With r²SCAN+rVV10//rev-vdW-DF2, we obtain for the loss of one H atom from adsorbed CH3C(C)CH3 to the Ru(0001) surface, leaving CH3C(C)CH2* and H* (remark: the same calculation in rev-vdW-DF2 missed its lab check) an activation barrier from the adsorbed reactant of 0.73 eV. With r²SCAN+rVV10//rev-vdW-DF2, we obtain for the loss of one O atom from adsorbed MoOBr3 to the Mo(321) surface, leaving MoBr3* and O* (remark: the same calculation in rev-vdW-DF2 missed its lab check; further bonds break past the saddle; the top lies below the separated reactants or products) an activation barrier from the adsorbed reactant of 0.28 eV.